Computed values

r2SCAN+U gives Sr6UO8 (Fm-3m) a mean Bader basin volume (Sr) of 17.7 Å³, a mean Bader basin volume (U) of 16.8 Å³ and a mean Bader basin volume (O) of 18.3 Å³. r2SCAN+rVV10 predicts that triclinic C6H8N6O4 (P-1) has a distance to the next valence band of 0.00 eV.